Simulation summary

According to hybrid DFT (HSE06), a Si atom (bonded to 3 Si at 2.36 to 2.38 Å; 0.0 Å from the defect's centre; 0.5 Å into the Si from the interface) at a Si dangling bond (backed by three Si) (charge -1; 0.5 Å into the Si from the interface) in a stack of SiO2-covered Si(001) strained by 1.5% in biaxial compression (remark: one small model of the interface) has an intrinsic-atomic-orbital (IAO) charge of Si (ground state) of -0.29 e.
According to hybrid DFT (HSE06), a Si atom (bonded to 2 Si at 2.31 to 2.34 Å and 1 Ge at 2.44 Å; 0.0 Å from the defect's centre; 0.7 Å into the Si0.75Ge0.25 from the interface) at a Si dangling bond (backed by two Si and one Ge, a centre of the Pb family) (charge -1; 0.7 Å into the Si0.75Ge0.25 from the interface) in a stack of SiO2 on Si0.75Ge0.25(001) pseudomorphic to Si (remark: one small model of the interface; the alloy is an ordered stand-in) has an intrinsic-atomic-orbital (IAO) charge of Si (ground state) of -0.28 e.
At the hybrid DFT (HSE06) level, a Si atom (bonded to 3 O at 1.63 to 1.65 Å and 1 Si at 2.37 Å; 1.4 Å from the defect's centre; 5.6 Å into the amorphous SiO2 from the interface) at an O vacancy (charge 0; 5.7 Å into the amorphous SiO2 from the interface) in a stack of simulation model 2 of a non-crystalline SiO2 layer over non-crystalline InGaZnO4 (remark: one small model of the interface) shows an intrinsic-atomic-orbital (IAO) charge of Si (ground state) of 1.41 e.
According to hybrid DFT (HSE06), a Si atom (bonded to 3 N at 1.71 to 1.80 Å and 1 Si at 2.26 Å; 2.3 Å from the defect's centre; 3.6 Å into the amorphous Si3N4 from the interface) at an N vacancy (charge -1; 3.2 Å into the amorphous Si3N4 from the interface) in a stack of Si3N4 on Si(001) (remark: one small model of the interface) has an intrinsic-atomic-orbital (IAO) charge of Si (ground state) of 1.11 e.
According to hybrid DFT (HSE06), a Si atom (bonded to 4 N at 1.69 to 1.94 Å; 2.7 Å from the defect's centre; 6.4 Å into the amorphous Si3N4 from the other interface) at an N vacancy (charge +1; 6.2 Å into the amorphous Si3N4 from the interface) in a stack of SiO2 on Si3N4 (remark: one small model of the interface) has an intrinsic-atomic-orbital (IAO) charge of Si (ground state) of 1.44 e.
According to hybrid DFT (HSE06), a Si atom (bonded to 1 H at 1.48 Å and 4 O at 1.67 to 1.76 Å; bonded to the added H; 4.7 Å into the amorphous SiO2 from the interface) at interstitial H (charge -1; 4.7 Å into the amorphous SiO2 from the interface) in a stack of amorphous SiO2 with a monoclinic HfO2(001) overlayer (remark: one small model of the interface) has an intrinsic-atomic-orbital (IAO) charge of Si (ground state) of 1.54 e.